Calculated properties

[DFT (PBE)] LiAsSe2 (P4/mmm) (remark: doubtful: it includes the strain energy of another functional's geometry): structural energy difference relative to the Cc form = 102.5 meV per atom
[PET-OMAD-S (machine-learned potential)] zinc-blende SiGe (F-43m): structural energy difference relative to the Cc form = 1.22 meV per atom
[WC] alpha-quartz SiO2 (P3221) (remark: doubtful: it includes the strain energy of another functional's geometry): structural energy difference relative to the Cc form = 2.80 meV per atom
[SCAN] ordered AlP0.5As0.5 (No. 8) (remark: doubtful: it includes the strain energy of another functional's geometry): structural energy difference relative to the Cc form = 0.57 meV per atom